Calculated properties

Crystal, Case, Method, Remark, Work function with the adsorbate [eV]
"O-precovered Ru(0001) (0.25 ML, hcp sites, 2×2)", "reacted GaCl3 (split into ClGa (on Ru) and 2 × Cl (on Ru)), adsorbed at a surface density of 0.99 × 10¹⁴ per cm²", r2SCAN on r2SCAN+rVV10 geometries, other products may be lower, 5.42
"bare, unpassivated (110) RuAl", "reacted Br2 (split into 2 × Br (on Ru)), adsorbed at a surface density of 1.00 × 10¹⁴ per cm²", r2SCAN on r2SCAN+rVV10 geometries, other products may be lower, 4.83
bare (110)-oriented molybdenum surface, "adsorbed product of the step SiH3* → SiH2* + H* (earlier: SiH4 dissociates at its bond to H), adsorbed at a surface density of 0.89 × 10¹⁴ per cm²", r2SCAN on r2SCAN+rVV10 geometries, the product may have lower forms, 4.58